First-principles data

Na6ZnS4 (sodium zinc sulfide) (space group P6_3mc, no. 186) | DD-RSH-CAM with spin-orbit coupling | theoretical excess of the smallest direct bandgap over the fundamental bandgap at the DD-RSH-CAM level 0.00 eV
pyrochlore scandium disilicate (space group Fd-3m, no. 227) | DD-RSH-CAM | theoretical excess of the smallest direct bandgap over the fundamental bandgap at the DD-RSH-CAM level 0.11 eV
Ag2CdSiTe4 (space group I-4) | DD-RSH-CAM with spin-orbit coupling | theoretical excess of the smallest direct bandgap over the fundamental bandgap at the DD-RSH-CAM level 0.00 eV
Sr2SiSe4 (space group Ama2) | DD-RSH-CAM with spin-orbit coupling | theoretical excess of the smallest direct bandgap over the fundamental bandgap at the DD-RSH-CAM level 0.00 eV